First-principles data

Within r2SCAN+SOC, P substituting for As in Rb2KAs (P63/mmc) (1 in 8) is found to have a substitution energy of 0.49 eV.